transition-state theory on ωB97M-V//PBE0-D3(BJ) gives the gas-phase reaction SiH3(NSi2H6) + HF → SiH2F(NSi2H6) + H2 (NSi2H6: disilylamido) (remark: not checked against measurements; the barrier from the reactants' complex may be much higher) a log10 of the pseudo-first-order rate constant in s⁻¹ at 100 Pa of co-reactant and 200 °C of -8.8, a log10 of the pseudo-first-order rate constant in s⁻¹ at 100 Pa of co-reactant and 300 °C of -6.8 and a log10 of the pseudo-first-order rate constant in s⁻¹ at 100 Pa of co-reactant and 400 °C of -5.3.
r2SCAN gives Nb substituting for Ga in corundum-type gallium oxide (remark: the spin is unsure) an unpaired electron count at charge +2 of 0.0 and an unpaired electron count at charge +1 of 1.